We ran r2SCAN with half a core hole on an O atom (neighbours Zn at 1.94 Å (which has 4 O), Zn at 1.95 Å (4 O), Zn at 2.06 Å (5 O), In at 2.51 Å (6 O); 3.32 Å from the defect) at an O vacancy (charge 0; the missing O was bonded to 2 In and 2 Zn; nearest metals In at 1.7 Å, Zn at 1.8 Å, In at 2.4 Å, Ga at 3.0 Å and Zn at 3.5 Å) in InGaZnO4 in the amorphous state (remark: such values missed their lab check; a learned potential made the glass; includes a lasting rearrangement of the glass) and found that its shift of the onset of the O K-edge absorption (relative to the same atom without the defect) is -0.63 eV and its shift of the centroid of the O K-edge absorption (relative to the same atom without the defect) is -0.51 eV.